Simulation summary

In2NbVO8 (I-4, #82) by RPA@r2SCAN (remark: doubtful: the cell and its end members may not have kept one structure) -> mixing energy relative to InVO4 and InNbO4 in the I41/a structure -7.095 meV per atom